Calculated properties

Crystal	Symmetry	Case	Method	Remark	Result	observed
2H-SiC	-	(112̄0) surface, 6.2 Å film, hydrogen-capped	PBE0@PBE	-	ionization energy 6.29 eV	-
orthorhombic TiVSi₄	F222, No. 22	(110) surface, 8.1 Å film	DFT-PBE	-	surface energy 2.32 J/m2	-
layered LiTiO2	R-3m	Cl substituting for O, 1 in 14	DFT-PBEsol	-	density of states within about 0.4 eV of the Fermi level 0.372 states/eV per atom	-
hcp Ag	P63/mmc	(0001) surface, 11.8 Å film	DFT-r2SCAN	-	density of states within about 0.2 eV of the Fermi level 0.278 states/eV per atom	-
Y3TaO7	Cmcm	Zr substituting for Y (8-fold site), 8.33% Zr	DFT-PBE	-	lattice constant a 7.422 Å; lattice constant b 10.55 Å; lattice constant c 7.443 Å; mean distance from the doped site to its 8 nearest neighbours 2.341 Å; change in volume per atom -1.346 %	-
orthorhombic Al₂Cu	Immm, No. 71	(110) surface, 9.0 Å film	DFT-PBE	-	surface energy 0.69 J/m2	-
trigonal CdGeN₂	P3m1, No. 156	(112̄0) surface, 9.8 Å film	DFT-PBEsol	-	mean distance to the nearest neighbour 1.918 Å; distance between the film's outermost nuclei 9.028 Å; shortest distance between two atoms 1.763 Å	-
hexagonal MoSeTe	P6₃mc, No. 186	sheet, 2 layers	DFT (LDA)	doubtful	electron affinity 3.69 eV	-
rutile SnO₂	P4₂/mnm, No. 136	(100) surface, 7.2 Å film	revPBE	-	ionization energy 7.66 eV	SnO2 (P42/mnm): ionisation energy = 7.9 eV
cubic ThTl₃	Pm3̄m, No. 221	(111) surface, 8.2 Å film	SevenNet-l3i5 (machine-learned potential)	-	surface energy 0.44 J/m2	-
monoclinic WTeS	C2/m, No. 12	-	PBE+D3(BJ)	doubtful: the result may have an error that comes from the set-up or the analysis	hole mass (harmonic mean over directions) 1.056 m_e	-
monoclinic In₂AlP₃	Cc, No. 9	(010) surface, 7.0 Å film	DFT-r2SCAN	-	electron affinity 3.71 eV	-
WSSe	R3m	sheet, 1 layer	PBE+D3(BJ)	-	cleavage energy 0.59 J/m2	-
rhombohedral BiSbTe₃	R3m, No. 160	sheet, 3 layers	PBE+D3(BJ)	doubtful	ionization energy 4.67 eV	-
monoclinic Au₅CuSn₆	C2/m, No. 12	Ga_Au (site 1 of 3), 1 in 15	DFT-PBEsol	-	substitution energy 0.38 eV	-
orthorhombic LaAlRu	Imma, No. 74	-	DFT-r2SCAN	-	density of states within about 0.4 eV of the Fermi level 0.683 states/eV per atom	-